At the HSE06 level, NaSi in C2/c shows a calculated E_g^dir of 1.74 eV.
At the r2SCAN level, SnGa3Ba2(111) surface in Pmm2, orthorhombic shows a γ_surf of 0.63 J/m².
According to HSE06, GaNb3N in Cmcm, orthorhombic has a calculated bandgap of 0.00 eV.
According to r2SCAN, delta′-strontium metasilicate has a κ_lat along the a axis at 300 K from the phonon Boltzmann equation in r2SCAN of 2.39 W m-1 K-1, a BTE-calculated b-direction phonon thermal conductivity κ_ph at 300 K in r2SCAN of 2.22 W m-1 K-1, a c-axis phonon thermal conductivity κ_ph at T = 300 K (Boltzmann transport equation, r²SCAN meta-GGA) of 2.29 W m-1 K-1, a phonon mean-free-path at a normalised accumulated thermal conductivity of 0.5 at 300 K (Peierls–Boltzmann equation, r²SCAN) of 26.7 nm, an isotopically pure average lattice thermal conductivity at 300 K (r2SCAN, BTE) of 2.21 W m-1 K-1 and a four-phonon contribution to the total scattering rate of heat-carrying phonons at 300 K (BTE, r2SCAN) of 11.7 %.
According to r2SCAN, Mg5Y3(001) surface in Cmmm, orthorhombic has a γ_surf of 0.99 J/m².
At the r2SCAN level, TaHf2B6(10-11) surface in P6/mmm, hexagonal shows an electron work function of 3.67 eV.
At the HSE06 level, Nb3TiO6 in R-3, rhombohedral shows an ε_s of 19.0.
At the r2SCAN level, MnCo6Si in Amm2 shows a calculated bandgap of 0.00 eV.